{"compound": "Na3NdO3", "space_group": "Imma", "method": "r²SCAN", "density ρ [g/cm³]": 3.92}
{"compound": "tetragonal iridium vanadium oxide (IrVO4)", "space_group": "#109", "method": "r2SCAN+rVV10", "density ρ [g/cm³]": 8.33, "E_hull (compound itself excluded from the hull) [meV per atom]": 25, "cohesion energy [eV atom⁻¹]": 5.80}
{"compound": "BaTe2", "space_group": "I4/mcm", "method": "rev-vdW-DF2", "density ρ [g/cm³]": 5.67, "E_hull (compound itself excluded from the hull) [meV per atom]": 6}
{"compound": "NaY2TeBr5", "space_group": "Pm", "method": "rev-vdW-DF2", "density ρ [g/cm³]": 4.77, "E_hull (compound itself excluded from the hull) [meV per atom]": 57}
{"compound": "orthorhombic ytterbium boride (Yb2B3)", "space_group": "#63", "system": "no spin", "method": "r²SCAN", "density ρ [g/cm³]": 8.95, "cohesion energy [eV atom⁻¹]": 4.92, "DOS(EF) [per eV per atom]": 1.028}
{"compound": "K2NaTlBi2", "space_group": "Ibam", "method": "r2SCAN+rVV10", "density ρ [g/cm³]": 5.54, "E_hull (compound itself excluded from the hull) [meV per atom]": 0, "cohesion energy [eV atom⁻¹]": 2.16}
{"compound": "tetragonal thallium tin bromide (TlSn2Br5)", "space_group": "#140", "method": "r2SCAN+rVV10", "density ρ [g/cm³]": 5.71, "E_hull (compound itself excluded from the hull) [meV per atom]": -22, "cohesion energy [eV atom⁻¹]": 2.97}
{"compound": "orthorhombic zirconium tantalum silicide (ZrTa2Si6)", "space_group": "#21", "method": "r²SCAN", "density ρ [g/cm³]": 7.62, "E_hull (compound itself excluded from the hull) [meV per atom]": 50, "cohesion energy [eV atom⁻¹]": 5.99, "DOS(EF) [per eV per atom]": 0.20}